Simulation summary

NbMnRuIr (F-43m); HSE12s; mean density of states in a window of roughly ±0.2 eV centred on E_F: 0.109 states/eV per atom; spin polarisation near the Fermi level: -3.87 %; maximum local spin moment: 4.414 μ_B
Cu2SnS3 (Imm2), at 12 GPa; PBEsol; mean density of states in a window of roughly ±0.2 eV centred on E_F: 0.029 states/eV per atom
TiCo2ZnGe2 (P-3m1), keeping the ScCo2ZnGe2 lattice; PBEsol; mean density of states in a window of roughly ±0.2 eV centred on E_F: 0.801 states/eV per atom; orientationally averaged unscreened plasma frequency: 3.159 eV; intraband plasma energy for polarisation parallel to the basal plane: 3.050 eV; Drude ħω_p (c-axis component): 3.367 eV; ⟨ρλ⟩ (orientational average): 13.74 10⁻¹⁶ Ω m²; ρ_0λ within the basal plane: 14.70 10⁻¹⁶ Ω m²
ErIrSi3 (I4mm); HSE06; mean density of states in a window of roughly ±0.2 eV centred on E_F: 0.793 states/eV per atom; spin polarisation near the Fermi level: -73.42 %; maximum local spin moment: 2.464 μ_B
tantalum monoboride (TaB) (Cmcm), under biaxial strain of -0.8% in the (001) plane; PBEsol; mean density of states in a window of roughly ±0.2 eV centred on E_F: 0.203 states/eV per atom; ⟨v_F⟩: 6.677 10⁵ m/s; elastic strain energy: 2.804 meV per atom; ⟨σ_∥⟩ (tension positive): -5.260 GPa
Cu2HgGeSe2Te2 (Fmm2), under biaxial strain of +1.6% in the (010) plane; PBEsol; mean density of states in a window of roughly ±0.2 eV centred on E_F: 0.121 states/eV per atom; elastic strain energy: 4.039 meV per atom; ⟨σ_∥⟩ (tension positive): 1.556 GPa
Ge3SSe5 (P3m1), keeping the Sn3SSe5 lattice; rVV10; mean density of states in a window of roughly ±0.2 eV centred on E_F: 0.537 states/eV per atom
SnGe (P-6m2), uniaxially strained by +1.5% along [0001]; r2SCAN+SOC; mean density of states in a window of roughly ±0.2 eV centred on E_F: 0.031 states/eV per atom; elastic strain energy: 2.331 meV per atom; σ_uniaxial (tensile > 0): 1.718 GPa
AlScCu2O2Te2 (P4mm); HSE06; mean density of states in a window of roughly ±0.2 eV centred on E_F: 0.136 states/eV per atom
NaGaTe2 (P-3m1); PBEsol; mean density of states in a window of roughly ±0.2 eV centred on E_F: 0.266 states/eV per atom; ⟨v_F⟩: 4.322 10⁵ m/s
AlNb2C2 (Immm); r2SCAN+SOC; mean density of states in a window of roughly ±0.2 eV centred on E_F: 0.408 states/eV per atom
CuAu2Zn3 (P4/mmm); LDA; mean density of states in a window of roughly ±0.2 eV centred on E_F: 0.240 states/eV per atom
Al2C (P-3m1); HSE06; mean density of states in a window of roughly ±0.2 eV centred on E_F: 0.106 states/eV per atom
Ti6AlSb2 (P-62m), on the lattice of Ti6SnSb2; r2SCAN+SOC; mean density of states in a window of roughly ±0.2 eV centred on E_F: 0.461 states/eV per atom
Au2ZnGeSe4 (I-42m); LDA; mean density of states in a window of roughly ±0.2 eV centred on E_F: 0.099 states/eV per atom
Ca2Ni3 (P-3m1); OFR2; mean density of states in a window of roughly ±0.2 eV centred on E_F: 0.844 states/eV per atom
AgNi (Pm-3m); WC; mean density of states in a window of roughly ±0.2 eV centred on E_F: 1.694 states/eV per atom; ⟨v_F⟩: 1.892 10⁵ m/s; spin polarisation near the Fermi level: -49.52 %; maximum local spin moment: 0.197 μ_B
MoRh6Si (P4/mmm); r²SCAN; mean density of states in a window of roughly ±0.2 eV centred on E_F: 0.605 states/eV per atom
VMo2N3 (R32); HSE06; mean density of states in a window of roughly ±0.2 eV centred on E_F: 0.394 states/eV per atom; shear modulus (VRH average): 232.9 GPa; isotropic Young's modulus in the Voigt–Reuss–Hill (VRH) scheme: 583.6 GPa; stiffness matrix element C11: 701.3 GPa; stiffness matrix element C12: 195.2 GPa; stiffness matrix element C13: 225.3 GPa
Sr2LuWO6 (C2/m), +4.5% [100]/[010] shear strain; PBEsol; mean density of states in a window of roughly ±0.2 eV centred on E_F: 0.333 states/eV per atom; elastic strain energy: 4.095 meV per atom; shear stress σ_s: 2.305 GPa
ZrTa2VSi2 (Cm); mBEEF; mean density of states in a window of roughly ±0.2 eV centred on E_F: 0.712 states/eV per atom
Zr5Zn (P-62m), +0.75% [1-100]/[11-20] shear strain; PBEsol; mean density of states in a window of roughly ±0.2 eV centred on E_F: 0.971 states/eV per atom; elastic strain energy: 0.172 meV per atom; shear stress σ_s: 0.343 GPa
MgAuZn (Imma); r²SCAN; mean density of states in a window of roughly ±0.2 eV centred on E_F: 0.239 states/eV per atom; orientationally averaged unscreened plasma frequency: 6.416 eV; ⟨ρλ⟩ (orientational average): 13.24 10⁻¹⁶ Ω m²
V2RhGa (P4/mmm); PBEsol; mean density of states in a window of roughly ±0.2 eV centred on E_F: 1.064 states/eV per atom; orientationally averaged unscreened plasma frequency: 5.484 eV; intraband plasma energy for polarisation parallel to the basal plane: 5.856 eV; Drude ħω_p (c-axis component): 4.653 eV; ⟨ρλ⟩ (orientational average): 6.423 10⁻¹⁶ Ω m²; ρ_0λ within the basal plane: 5.596 10⁻¹⁶ Ω m²